At the r²SCAN level, LaIr2In7 (I4/mmm) shows an interband part of Im ε(ω) at a photon energy of 0.5 eV of 85, an interband part of Im ε(ω) at a photon energy of 0.75 eV of 34, an interband part of Im ε(ω) at a photon energy of 1 eV of 26, an interband part of Im ε(ω) at a photon energy of 1.25 eV of 23, an interband part of Im ε(ω) at a photon energy of 1.5 eV of 22 and an interband part of Im ε(ω) at a photon energy of 2 eV of 16. At the r²SCAN level, the Co-Zn compound Co$_2$Zn (I4/mmm, #139) shows an interband part of Im ε(ω) at a photon energy of 0.5 eV of 29, an interband part of Im ε(ω) at a photon energy of 0.75 eV of 17, an interband part of Im ε(ω) at a photon energy of 1 eV of 15, an interband part of Im ε(ω) at a photon energy of 1.25 eV of 17, an interband part of Im ε(ω) at a photon energy of 1.5 eV of 16 and an interband part of Im ε(ω) at a photon energy of 2 eV of 16. According to r²SCAN, the La-Au-In compound LaAuIn$_5$ (P4/mmm, #123) has an interband part of Im ε(ω) at a photon energy of 3 eV of 11 and an interband part of Im ε(ω) at a photon energy of 5 eV of 5.0. According to r2SCAN+rVV10, Ba$_2$Pd$_2$SbAs (P$\bar{6}$m2, #187) has an interband part of Im ε(ω) at a photon energy of 3 eV of 5.2 and an interband part of Im ε(ω) at a photon energy of 5 eV of 6.0. According to r²SCAN, the Sc-Zn-Ga compound Sc$_5$ZnGa$_4$ (P4/mmm, #123) has an interband part of Im ε(ω) at a photon energy of 0.5 eV of 13, an interband part of Im ε(ω) at a photon energy of 0.75 eV of 17, an interband part of Im ε(ω) at a photon energy of 1 eV of 22, an interband part of Im ε(ω) at a photon energy of 1.25 eV of 38, an interband part of Im ε(ω) at a photon energy of 1.5 eV of 38 and an interband part of Im ε(ω) at a photon energy of 2 eV of 25. At the r²SCAN level, Ca2Cu3Al5 (Ibam) shows an interband part of Im ε(ω) at a photon energy of 3 eV of 11 and an interband part of Im ε(ω) at a photon energy of 5 eV of 4.9. At the r²SCAN level, HfZrSbAs (P63mc) shows an interband part of Im ε(ω) at a photon energy of 3 eV of 16 and an interband part of Im ε(ω) at a photon energy of 5 eV of 9.3. According to r²SCAN, the Y-Cu-In compound Y$_5$Cu$_4$In (P4/mmm, #123) has an interband part of Im ε(ω) at a photon energy of 3 eV of 11 and an interband part of Im ε(ω) at a photon energy of 5 eV of 7.7. According to r²SCAN, SrMg6Ga4 (P-6m2) has an interband part of Im ε(ω) at a photon energy of 0.5 eV of 89, an interband part of Im ε(ω) at a photon energy of 0.75 eV of 66, an interband part of Im ε(ω) at a photon energy of 1 eV of 49, an interband part of Im ε(ω) at a photon energy of 1.25 eV of 33, an interband part of Im ε(ω) at a photon energy of 1.5 eV of 26 and an interband part of Im ε(ω) at a photon energy of 2 eV of 35. At the r2SCAN+U level, FePtO$_4$ (iron platinum oxide) (Cmmm, #65) shows an interband part of Im ε(ω) at a photon energy of 3 eV of 5.8 and an interband part of Im ε(ω) at a photon energy of 5 eV of 5.9. At the r²SCAN level, the Mg-Ni-Bi compound Mg$_4$NiBi (C2/c, #15) shows an interband part of Im ε(ω) at a photon energy of 0.5 eV of 36, an interband part of Im ε(ω) at a photon energy of 0.75 eV of 31, an interband part of Im ε(ω) at a photon energy of 1 eV of 31, an interband part of Im ε(ω) at a photon energy of 1.25 eV of 29, an interband part of Im ε(ω) at a photon energy of 1.5 eV of 28 and an interband part of Im ε(ω) at a photon energy of 2 eV of 24. At the r²SCAN level, Sr8PdGe2 (C2/m) shows an interband part of Im ε(ω) at a photon energy of 0.5 eV of 33, an interband part of Im ε(ω) at a photon energy of 0.75 eV of 23, an interband part of Im ε(ω) at a photon energy of 1 eV of 21, an interband part of Im ε(ω) at a photon energy of 1.25 eV of 16, an interband part of Im ε(ω) at a photon energy of 1.5 eV of 16 and an interband part of Im ε(ω) at a photon energy of 2 eV of 11.